With r²SCAN, we obtain for CsCd(NO2)3 (cesium cadmium nitrite) (R3, rhombohedral) a calculated minimum direct energy gap of 2.83 eV.